the Σ9 (221)[1-10] symmetric tilt grain boundary in fcc Au (loaded along the interface normal at 0 K with lateral lattice parameters held, 76-site bicrystal, 5.8 Å narrowest in-plane repeat, 13 Å between GBs, 450 eV cutoff, strain with respect to the clean bicrystal's length) was studied in r2SCAN meta-GGA, where its distance between the Au-Au neighbours that the load stretches most (at the highest stress) equals 3.71 Å, its radius of the largest void, to the nearest nucleus (at the highest stress) equals 2.4 Å and its largest lateral slip between neighbouring atoms (at the highest stress) equals 0.3 Å.